{"compound": "Ge6SiSn5", "space_group": "P31m", "method": "B3LYP", "remark": "doubtful: the step to a band edge, which was taken from another method's bands, may not hold here", "calculated largest gap near E_F [eV]": 0.545, "calculated electronic gap between occupied and empty levels [eV]": 0.545}
{"compound": "MoSSe3W", "space_group": "P3m1", "system": "neutral Se vacancy (site 3 of 3), simulation box of 24 atoms", "method": "optB88-vdW", "calculated largest gap near E_F [eV]": 0.566, "calculated electronic gap between occupied and empty levels [eV]": 0.566}